Calculated properties

- Au₃Sr (space group R-3m, No. 166), on the lattice of SrZn3: DFT (PBEsol) (ρλ)_ab 16.24 10⁻¹⁶ Ω m², out-of-plane (c-axis) ρλ product 44.11 10⁻¹⁶ Ω m²
- GaIn₂Zr₃ (space group P4/mmm, No. 123): DFT (PBEsol) (ρλ)_ab 9.142 10⁻¹⁶ Ω m², out-of-plane (c-axis) ρλ product 32.86 10⁻¹⁶ Ω m², ν_H 0.290, polycrystalline P-wave velocity 4.770 km/s, polycrystalline transverse sound velocity 2.596 km/s, Debye temperature from elastic wave velocities 316.4 K
- WS (space group I41md): DFT (PBEsol) (ρλ)_ab 6.834 10⁻¹⁶ Ω m², out-of-plane (c-axis) ρλ product 12.95 10⁻¹⁶ Ω m²
- GaPt₂Ti₃ (space group P4/mmm, No. 123): DFT (PBEsol) (ρλ)_ab 8.130 10⁻¹⁶ Ω m², out-of-plane (c-axis) ρλ product 10.16 10⁻¹⁶ Ω m², ν_H 0.287, polycrystalline P-wave velocity 5.181 km/s, polycrystalline transverse sound velocity 2.830 km/s, Debye temperature from elastic wave velocities 380.8 K
- LaPdGaZn (space group R3m): DFT (r2SCAN) (ρλ)_ab 10.23 10⁻¹⁶ Ω m², out-of-plane (c-axis) ρλ product 20.32 10⁻¹⁶ Ω m²
- ZnAgMg (space group I4mm, No. 107): DFT (r2SCAN) (ρλ)_ab 9.284 10⁻¹⁶ Ω m²
- rock-salt TiN (space group Fm-3m, No. 225), +2.4% biaxial strain in the (111) plane: DFT (r2SCAN) (ρλ)_ab 6.345 10⁻¹⁶ Ω m², out-of-plane (c-axis) ρλ product 5.890 10⁻¹⁶ Ω m², strain-induced change in total energy 19.48 meV per atom, average in-plane stress (σ_xx + σ_yy)/2 (tensile > 0) 13.33 GPa
- ScTe (space group P-6m2, No. 187): DFT (PBEsol) (ρλ)_ab 11.39 10⁻¹⁶ Ω m², out-of-plane (c-axis) ρλ product 13.59 10⁻¹⁶ Ω m², relative energy E_rel vs. the NiAs-type polymorph 68.51 meV per atom
- TiRu₂Hf (space group P4/mmm, No. 123), on the lattice of HfRu2In: DFT (r2SCAN) (ρλ)_ab 20.98 10⁻¹⁶ Ω m², out-of-plane (c-axis) ρλ product 21.73 10⁻¹⁶ Ω m²
- MoPd2 (space group I4/mmm): DFT (r2SCAN) (ρλ)_ab 19.54 10⁻¹⁶ Ω m², out-of-plane (c-axis) ρλ product 14.35 10⁻¹⁶ Ω m²
- SnInRh₂ (space group P4/mmm, No. 123): DFT (PBEsol) (ρλ)_ab 15.43 10⁻¹⁶ Ω m², out-of-plane (c-axis) ρλ product 7.034 10⁻¹⁶ Ω m², ν_H 0.375, polycrystalline P-wave velocity 4.579 km/s, polycrystalline transverse sound velocity 2.046 km/s, Debye temperature from elastic wave velocities 270.1 K
- Mo (space group Im-3m), +1.6% biaxial strain in the (111) plane: revTPSS (ρλ)_ab 6.213 10⁻¹⁶ Ω m², out-of-plane (c-axis) ρλ product 6.275 10⁻¹⁶ Ω m², average in-plane stress (σ_xx + σ_yy)/2 (tensile > 0) 7.188 GPa